Simulation summary

Au3Ag2In2Bi3 in C2/m / DFT (PBEsol) / enthalpy of formation 0.02 eV per atom
Ga3InN4 in No. 8 / DFT (PBE) / enthalpy of formation -0.25 eV per atom
Al2Co2Y5 in No. 55 / DFT (PBE) / enthalpy of formation -0.34 eV per atom
C2Lu4SeTe in No. 160 / r²SCAN+D3(BJ) / enthalpy of formation -0.74 eV per atom
Cd2HgS2Se in No. 156 / MS2 (remark: doubtful: it includes the strain energy of another functional's geometry) / enthalpy of formation -0.46 eV per atom
S8Ta3W in No. 65 / rSCAN (remark: doubtful: it includes the strain energy of another functional's geometry) / enthalpy of formation -0.94 eV per atom
HfN4Ti3 in No. 221 / DFT (PBEsol) / enthalpy of formation -1.92 eV per atom
tungsten(IV) sulfide (WS2), nanosheet / DFT (PBE) (remark: doubtful: it includes the strain energy of another functional's geometry) / enthalpy of formation -0.66 eV per atom
WC-type molybdenum mononitride in No. 187 / DFT-LDA / enthalpy of formation -0.99 eV per atom [observed: MoN (phase not stated): formation enthalpy = -70 kJ/mol, or -0.363 eV/atom]
AsLa2N in No. 123 / r2SCAN meta-GGA / enthalpy of formation -1.33 eV per atom
N6Nb5Ta in No. 187 / DFT (PBE) / enthalpy of formation -1.14 eV per atom
Ge2HfTi in No. 11 / DFT (PBE) / enthalpy of formation -0.60 eV per atom
AgF6NaV in No. 1 / PBE+U / enthalpy of formation -2.71 eV per atom
B5N6Sc in No. 189 / r²SCAN+D3(BJ) / enthalpy of formation -1.13 eV per atom
AuH4Na3O4 in No. 8 / r2SCAN meta-GGA (remark: doubtful: it includes the strain energy of another functional's geometry) / enthalpy of formation -1.11 eV per atom
TaW in Pm-3m / RPBE (remark: doubtful: it includes the strain energy of another functional's geometry) / enthalpy of formation -0.06 eV per atom
MnP2V in No. 164 / DFT (PBE) (remark: doubtful: it includes the strain energy of another functional's geometry) / enthalpy of formation -0.64 eV per atom
GaInO3 in No. 194 / DFT (PBEsol) / enthalpy of formation -1.78 eV per atom
Co3MoRu3Ta in No. 99 / DFT-LDA (remark: doubtful: it includes the strain energy of another functional's geometry) / enthalpy of formation -0.12 eV per atom
Mo3Ir3Ge2Si in P-6 / DFT-LDA / enthalpy of formation -0.21 eV per atom
Ge3O8Sn in No. 12 / MACE-MPA-0+D3(BJ) (machine-learned potential) / enthalpy of formation -1.87 eV per atom
ScAl3N4 in P-43m / rVV10 / enthalpy of formation -1.49 eV per atom
silver aluminium oxide (AgAlO2) in No. 166 / SevenNet-l3i5 (machine-learned potential) / enthalpy of formation -1.87 eV per atom
Al10NbW in No. 149 / LAK (remark: doubtful: it includes the strain energy of another functional's geometry) / enthalpy of formation -0.22 eV per atom
CaCdS8Zn6 in No. 111 / r2SCAN meta-GGA / enthalpy of formation -1.06 eV per atom
Cs2PbSe3 in No. 63 / DFT (PBE) (remark: doubtful: it includes the strain energy of another functional's geometry) / enthalpy of formation -0.83 eV per atom
AgCoCuNb in No. 47 / MACE-MPA-0 (machine-learned potential) / enthalpy of formation 0.25 eV per atom
Hf2LuO8Ta in No. 82 / MACE-MPA-0 (machine-learned potential) / enthalpy of formation -3.54 eV per atom
CoNiRu2Si8 in No. 8 / revTPSS (remark: doubtful: it includes the strain energy of another functional's geometry) / enthalpy of formation -0.47 eV per atom
caesium silver bismuth iodide (Cs2AgBiI6) in No. 123 / PET-OMAD-S (machine-learned potential) / enthalpy of formation -0.95 eV per atom
CdGe4Mg3O8 in No. 6 / r2SCAN meta-GGA (remark: doubtful: it includes the strain energy of another functional's geometry) / enthalpy of formation -1.70 eV per atom
GaN5Sc4 in No. 166 / DFT (PBE) (remark: doubtful: it includes the strain energy of another functional's geometry) / enthalpy of formation -1.58 eV per atom